r²SCAN+rVV10 run on H-terminated GaN(0001)-(2×2) with N adatoms, neutral Al atom on Ga's site, surface cell area 1.05 nm² finished: mean length of the Al atom's bonds to the host (in the top atomic layer (a covered site)) = 1.87 Å, mean length of the Al atom's bonds to the host (in the top atomic layer (a site that bears an adatom)) = 1.94 Å, average aluminum–host bond length (aluminum in the third atomic layer) = 1.89 Å, mean length of the Al atom's bonds to the host (in the fifth atomic layer) = 1.89 Å
r2SCAN run on In₂O₃:Cl (Ia-3, [Cl] = 9.5×10²⁰ cm⁻³, 2.08% of O sites), neutral dopants in a periodic supercell, undoped r2SCAN lattice parameters, without SOC (remark: not checked against measurements) finished: VBM energy of the doped crystal relative to the pristine VBM, after alignment at the host cores = -0.033 eV, spectral weight PKm(k) of the valence band edge state = 97 %, chlorine character of the valence band edge = 0.7 %, doping-induced conduction band edge shift (aligned at the host cores) = -0.016 eV, spectral weight retained by the conduction band edge = 98 %, projection of the CBM state onto Cl = 0.8 %
G₀W₀@r²SCAN + r²SCAN relaxation energies run on zircon-type HfSiO₄, boron interstitial defect (Bᵢ) (remark: a lower state may be missing; a charge may not be stable; the host's gap may be too narrow; not converged with the cell's size; not checked against measurements) finished: ε(1-/2-) − Ev = 6.52 eV, ε(2-/3-) − Ev = 6.33 eV
transition-state theory with Eckart tunneling on PBE0-D3(BJ)//ωB97X-D3(BJ) run on homogeneous gas reaction in which SiHCl₃ and Al(CH₃)₃ swap ligands to yield SiHCl₂CH₃ and Al(CH₃)₂Cl (remark: not checked against measurements) finished: log₁₀ of the rate coefficient in cm³ molecule⁻¹ s⁻¹ at 100 °C in the high-pressure limit = -23.1, log₁₀ of the rate coefficient in cm³ molecule⁻¹ s⁻¹ at 200 °C in the high-pressure limit = -21.4, log₁₀ of the rate coefficient in cm³ molecule⁻¹ s⁻¹ at 300 °C in the high-pressure limit = -20.3, log₁₀ of the rate coefficient in cm³ molecule⁻¹ s⁻¹ at 400 °C in the high-pressure limit = -19.5
PBE0-D3(BJ) run on gaseous Al(dmap)I2, dmap: 1-dimethylamino-2-propoxide finished: static dipole moment = 6.68 D, highest occupied molecular orbital (HOMO) level = -6.99 eV, computed HOMO–LUMO energy gap = 6.44 eV, zero-point correction = 463.8 kJ mol⁻¹, standard entropy S° at 298 K = 490 J/(mol K)
rev-vdW-DF2 run on Cp adsorbed on Al/Ni-terminated NiAl(110) precovered with 6.4 Al(CH3) per nm², 0.94 nm² surface supercell (remark: this method missed its lab check on clean surfaces) finished: formation energy (reference species: CH₄(g), H₂(g)) = 7.09 eV
binary-encounter-Bethe (BEB) theory on Hartree-Fock orbitals with an ωB97M-V threshold run on gaseous CrO2I2, name: diiododioxochromium (remark: not checked against measurements; its ionization threshold is unsure; Hartree-Fock's electronic state may differ from DFT's) finished: electron-impact total ionization cross section (TICS) at 70 eV = 14.3 Å², electron-impact total ionization cross section (TICS) at 100 eV = 13.7 Å², electron-impact total ionization cross section (TICS) at 200 eV = 10.9 Å², electron-impact total ionization cross section (TICS) at 500 eV = 6.45 Å², electron-impact total ionization cross section (TICS) at 1000 eV = 3.94 Å²
r2SCAN run on C at the Σ9 (221)[1-10] symmetric tilt grain boundary in fcc Ir, 1.13 solute atoms per nm² (remark: this method missed its lab check) finished: min. E_seg, E(most stable segregation site) − E(most stable site in bulk Ir) = -1.74 eV
r²SCAN ΔSCF run on In-Ga-Zn oxide (amorphous, 4:1:1 metal atomic ratio), O atom (neighbours In at 2.10 Å (which has 5 O), In at 2.15 Å (5 O), In at 2.18 Å (4 O); 2.34 Å from the defect) at an O vacancy holding one H (charge -1; as H on metal; the missing O was bonded to 2 In, 1 Ga and 1 Zn; nearest metals Zn at 1.8 Å, In at 1.8 Å, Zn at 2.5 Å, In at 2.7 Å and In at 3.5 Å) (remark: not checked against measurements; a learned potential made the glass; it may ionize in a larger cell; metals trap two of the electrons, and in HSE06 such forms are almost never as stable as charge +1; without the cell's charged background, about 0.2 eV higher per unit of positive charge) finished: ΔEB(O 1s) with respect to the pristine-film O average = -0.96 eV
PBEsol + Boltzmann transport with a constant mean free path run on barium aluminum silicide (BaAl₂Si₂) (I4/mmm), r²SCAN geometry (remark: not checked against measurements) finished: transverse orbital magnetoresistance Δρ/ρ at Bλ = 100 T nm (averaged over three axes) = 2.4 %, transverse orbital magnetoresistance Δρ/ρ at Bλ = 1000 T nm (averaged over three axes) = 67 %, orbital contribution to the longitudinal magnetoresistance at Bλ = 100 T nm, averaged over x, y and z = 0.39 %, orbital contribution to the longitudinal magnetoresistance at Bλ = 1000 T nm, averaged over x, y and z = 5.7 %
r²SCAN+rVV10 run on Be-doped polar orthorhombic HfO₂ (Pca2₁) with Be on 6.25% of cation sites and charge-compensating vacancies on 3.12% of O sites, at zero stress, one Hf₃₀Be₂O₆₂ SQS realization, spatially uniform switching, roles of polar and spacer layers exchanged (remark: this method missed its lab check; another path to the same state is lower; real films switch at far lower fields) finished: intrinsic coercive field from max. dE/dP along the path, forward switching = 19.2 MV/cm, intrinsic coercive field for backward switching, from the steepest slope of the energy path = 14.8 MV/cm
transition-state theory on rev-vdW-DF2//r²SCAN+rVV10 run on amorphous MoO3 with 4.1 OH per nm² (a model of molybdenum's native oxide), reaction O-H* + Hf(MeCp)2Me(OMe) → O-Hf(MeCp)2(OMe)* + CH4 (Hf(MeCp)2Me(OMe) = methoxo(methyl)bis(methylcyclopentadienyl)hafnium), 1.46 nm² cell, gas at 10 Pa (remark: this method missed its lab check on sticking probabilities; a lower, reacted state exists; an electron probably moves on adsorption; an upper limit; from a constrained structure, not a true saddle; one patch of a glass that a learned potential made; with estimated vibrations) finished: log10 k_fwd (k_fwd in s⁻¹, adsorbed reactant) at 250 °C = 4.1
HSE06 on r²SCAN geometries run on amorphous In-Ga-Zn oxide (In:Ga:Zn = 2:2:1), O atom (bonded to 2 In and 1 Ga at 1.81 to 2.20 Å), defect-free, quenched sample 8 (remark: such values missed their lab check; a learned potential made the glass) finished: nuclear quadrupole coupling constant C_Q of ¹⁷O = 6.63 MHz
HSE06-D3(BJ)//r²SCAN+rVV10 run on fluorinated rutile SnO2(110), with 9.3 F per nm², reaction Sn* + F* + Hhfac(g) → Sn(hfac)* + HF(g) at a top Sn atom (originally bonded to 5 O and 1 F), 1.29 nm² cell (remark: not checked against measurements; sensitive to the slab's thickness) finished: reaction energy ΔE for taking up the ligand = 0.39 eV
B2GP-PLYP-D3(BJ)//ωB97X-D3(BJ) run on gas-phase dissociation SiF3(OiPr) → SiF2(OiPr) + F (remark: not checked against measurements) finished: BDE at 0 K = 6.98 eV
rev-vdW-DF2 run on otherwise H-terminated Si(110), band of the antisymmetric deformation of GeH3 bonded to Si (2 modes per cell) at the reacting site after the step GeH4(g) → GeH3* + H* (at two bonded surface atoms (bare Si and bare Si)), 1.3 nm² supercell (remark: the product may have lower forms) finished: mean harmonic wavenumber weighted by IR intensity = 846 cm-1
r²SCAN-D4//ωB97X-D3(BJ) run on gas-phase dissociative electron attachment e⁻ + AlHMeCl → AlHMe + Cl⁻ (remark: not checked against measurements) finished: 0 K thermochemical threshold energy = 1.56 eV
a collision-limit estimate on ωB97M-V//PBE0-D3(BJ) run on gas-phase reaction Ir(guan)3 → Ir(guan)2 + guan, guan: N,N'-diisopropyl-2-dimethylamidoguanidinato (remark: not checked against measurements) finished: upper bound on log10(k∞/s⁻¹) at 200 °C = -8.8, upper bound on log10(k∞/s⁻¹) at 300 °C = -3.2, upper bound on log10(k∞/s⁻¹) at 400 °C = 0.8
PBE0-D3(BJ)//ωB97X-D3(BJ) run on gas-phase ion-pair formation e⁻ + Se(vinyl)2 → Se(vinyl)⁻ + C2H3⁺ + e⁻ (remark: not checked against measurements) finished: 0 K thermochemical threshold energy = 9.69 eV
HISS run on gallium nitride (GaN), mercury atom occupying a gallium lattice site (Hg_{Ga}), spin-polarized, total moment 2 μB at charge state +1 and 1 μB at charge state 0 (remark: such values missed their lab check) finished: free-to-bound emission linewidth at 0 K (electron capture in charge state +1) = 0.36 eV
r2SCAN run on indium phosphide (InP) (F-43m), shear plane (111), shear direction [11-2], constant isotropic confining pressure 8 GPa, all other stresses relaxed, stress and strain zeroed after pressurization (remark: not checked against measurements) finished: ideal shear strength (ISS) taken as the first peak in true stress = 3.14 GPa, critical engineering shear strain at the stress peak = 28 %
ωB97M-V/SMD//B3LYP-D4 run on the aqueous reaction Si(NH2)2(SiH3)(NHSiH3) + H2O → SiH3(NH2) + Si(OH)(NH2)2(SiH3), undissociated molecules at 1 mol/L in pure water, no explicit solvent (remark: checked against only a few measurements) finished: ΔG_rxn at 25 °C = -39.8 kJ mol⁻¹, reaction electronic energy = -25.2 kJ mol⁻¹
r²SCAN+rVV10 run on Ta in place of Hf paired with N in place of O at the 180° domain wall on (010) in polar orthorhombic (Pca21) HfO2, same tetragonal distortion in both domains, no polar-layer offset, q = 0, complex at nonpolar parent coordinates (0, 0, 0) and (0.25, -0.25, 0.25), 3-coordinate O site, 53 Å² of DW per complex, DW motion without O leaving its cation tetrahedron (remark: not checked against measurements) finished: domain-wall step barrier through the defect, easier direction = 0.044 eV, barrier to the wall stepping through the defect in the less favourable direction = 0.278 eV, highest overall energy barrier for domain-wall motion past the defect in the easier direction = 0.370 eV, overall activation energy for the domain wall to cross the defect, harder direction = 0.856 eV, energy barrier for moving the defect-free domain wall over the same wall area = 0.264 eV
RPBE//r²SCAN+rVV10 run on α-cristobalite SiO₂(101) with 4.9 Q3 silanols (single Si-OH) per nm², reaction O-H* + W(NtBu)2(NMe2)2 → O-W(NtBu)2(NMe2)* + HNMe2 (first ligand exchange), surface cell area 1.63 nm² (remark: r2SCAN+rVV10 missed its lab check on barriers) finished: activation barrier from the adsorbed state = -0.09 eV, transition state energy with respect to the isolated reactants = 0.27 eV, reverse activation energy from the adsorbed products = -0.26 eV, overall energy barrier including desorption (largest rise from any state to a later one) = 0.52 eV